## Ru5TiSi4 [P4/mmm]
SevenNet-l3i5 (machine-learned potential) results
formation energy: -0.7 eV/atom

## MgTiIrTl intermetallic [#216]
DFT-r2SCAN results
formation energy: -0.2 eV/atom

## beryllium copper gallium sulfide (Be$_{2}$CuGaS$_{4}$) [#121]
DFT-PBEsol results
formation energy: -0.8 eV/atom

## TaPd$_{5}$ intermetallic [#12]
MACE-MPA-0 (machine-learned potential) results
formation energy: -0.4 eV/atom

## LaAuMn$_{2}$ intermetallic [#160]
AM05 results
remark: not the ground state; doubtful: it includes the strain energy of another functional's geometry
formation energy: 0.2 eV/atom

## strontium lead oxide (SrPb$_{3}$O$_{4}$) [#107]
DFT-HSE06 results
formation energy: -1.4 eV/atom

## Cu$_{2}$Ga$_{4}$As$_{2}$SeS$_{3}$ [#5]
PET-MAD-S 1.6 (machine-learned potential) results
formation energy: -0.6 eV/atom

## ordered Sc$_{0.5}$In$_{0.5}$N [#164]
DFT-r2SCAN results
formation energy: -1.1 eV/atom

## ordered In$_{0.75}$Ga$_{0.25}$P [#6]
WC results
remark: doubtful: it includes the strain energy of another functional's geometry
formation energy: -0.2 eV/atom

## Rb2TlCO3F [#11]
DFT (LDA) results
formation energy: -2.0 eV/atom

## Tl2Ga2Se3Te [R3m]
r2SCAN+rVV10+SOC results
formation energy: -0.4 eV/atom

## Sc$_{4}$Zn$_{3}$CdSn$_{4}$ intermetallic [#44]
N12 results
formation energy: -0.5 eV/atom

## platinum nickel aluminum germanide (Pt$_{2}$Ni$_{4}$AlGe$_{5}$) [#139]
DFT-r2SCAN results
formation energy: -0.1 eV/atom

## calcium magnesium aluminum nitride (CaMg$_{2}$Al$_{2}$N$_{4}$) [#8]
DFT-r2SCAN results
formation energy: -1.3 eV/atom

## Sn$_{2}$Mo$_{2}$CGe$_{3}$ [#25]
AM05 results
remark: doubtful: it includes the strain energy of another functional's geometry
formation energy: 0.7 eV/atom

## Au$_{2}$PtZn$_{4}$ intermetallic [#166]
rev-vdW-DF2 results
remark: doubtful: it includes the strain energy of another functional's geometry
formation energy: -0.3 eV/atom

## Bi$_{2}$S$_{2}$Se [#58]
DFT-r2SCAN results
formation energy: -0.4 eV/atom

## ordered In$_{0.8}$Al$_{0.2}$P [#82]
DFT-PBEsol results
formation energy: -0.3 eV/atom

## beta-Nb2C [P-31m]
DFT-r2SCAN results
formation energy: -0.6 eV/atom
expt.: Nb2C (cph metal sublattice): formation enthalpy = -0.673 eV/atom (298 K)

## yttrium scandium indium nitride (YScIn$_{2}$N$_{4}$) [#8]
DFT-PBEsol results
formation energy: -0.9 eV/atom

## potassium gallium hydride (KGaH) [#166]
DFT-r2SCAN results
formation energy: -0.3 eV/atom

## Si3C [P-3m1]
DFT-HSE06 results
formation energy: 0.3 eV/atom

## Ca4AsSe2Cl [I4/mmm]
DFT-HSE06 results
formation energy: -2.0 eV/atom

## Ca2In3GaTe8 [Pm]
optB88-vdW results
remark: doubtful: it includes the strain energy of another functional's geometry
formation energy: -0.7 eV/atom

## strontium lutetium oxide (Sr$_{3}$Lu$_{4}$O$_{9}$) [#155]
r2SCAN+D3(BJ)-ATM results
formation energy: -3.5 eV/atom

## Ca$_{3}$Bi$_{2}$ intermetallic [#164]
DFT-HSE06 results
remark: doubtful: it relaxed to a cell whose proportions differ from the given one's by over 8%
formation energy: -1.0 eV/atom
expt.: formation enthalpy = -448 kJ/mol (La2O3 type (D5_2), 298 K)

## calcium cadmium oxide (Ca$_{3}$CdO$_{4}$) [#221]
r2SCAN+D3(BJ) results
formation energy: -2.8 eV/atom

## BaAl2Sn2 [I4/mmm]
DFT-PBEsol results
formation energy: -0.3 eV/atom

## MgHgTe2 [Cm]
DFT-r2SCAN results
formation energy: -0.6 eV/atom

## LiAl$_{2}$ intermetallic [#225]
DFT-r2SCAN results
formation energy: 0.2 eV/atom

## sodium barium antimonide (Na$_{4}$BaSb$_{2}$) [#166]
DFT-HSE06 results
formation energy: -0.7 eV/atom

## AgTl2TaO4 [Cm]
SevenNet-l3i5 (machine-learned potential) results
formation energy: -1.5 eV/atom